Calculated properties

Formula & Case & Functional & Remark & Result \\
\hline
α-cristobalite SiO2(101) with 4.9 single silanols per nm², then modified (added HCl: 2.5 per nm²) & recoil ejection of H3O from the surface, kick along the outward normal to the group H3O as a whole, which has no covalent bonds to the surface and whose O lies 0.99 Å below the highest atom, 1.63 nm² cell at 0 K, one trajectory after a recoil of 1.678 eV, the departing fragment being the kicked atoms with any ligands that hung on them, less any that have broken away & r2SCAN molecular dynamics & may be off, as the trajectory didn't conserve energy well & force pulling the departing fragment back (at 119.89 fs) 1.46 eV/Å; force pulling the departing fragment back (at 146.65 fs) 1.66 eV/Å; force pulling the departing fragment back (at 179.56 fs) -2.42 eV/Å; force pulling the departing fragment back (at 223.36 fs) 2.13 eV/Å \\
substitutional Rh at a lattice site 4.6 Å below the stepped Ir(211) surface & - & rev-vdW-DF2 & - & height of Rh above the clean surface's top atoms -4.59 Å; displacement of Rh from the lattice site 0.00 Å; distance from Rh to the nearest Ir 2.71 Å; Bader charge of Rh 0.10 e; largest displacement of a host atom 0.01 Å \\
reaction Si2Cl6* → SiCl2SiCl3* + Cl* on Si-terminated CoSi2(111) precovered with 2.7 Me-amd per nm² & 1.49 nm² cell, Me-amd: N,N'-dimethylacetamidinate & r2SCAN+rVV10//rev-vdW-DF2 & the same calculation in rev-vdW-DF2 missed its lab check on clean surfaces' barriers; the layer has a lower arrangement that the search missed; the barrier may be too low, as DFT didn't follow the whole path & activation barrier from the adsorbed reactant 0.56 eV; energy of the transition state relative to the gas-phase reactant -0.06 eV \\
the aqueous cleavage of the Si-C bond of Si(OH)3-C2H5 (a cluster model of a low-k film, as made or after a plasma) by acid hydrolysis with H3O⁺ & 3 further explicit waters, etchant at 1 mol/L, dissociative path & DLPNO-CCSD(T)/CBS//B3LYP-D4 plus ωB97M-V/SMD solvation & this method missed its lab check; probably too high, as the hydronium must stay beside the bond & Gibbs energy barrier at 25 °C (largest rise from the reactants or any minimum reached first) 179.3 kJ/mol; log10 of the Eyring rate per bond in s⁻¹ (25 °C, 1 mol/L of etchant) -18.6 \\